MoNb6HfN8 (space group No. 25), Ta dopant on a Nb site (site 3 of 6), 1-in-12 replacement by r²SCAN → substitution energy 0.1 eV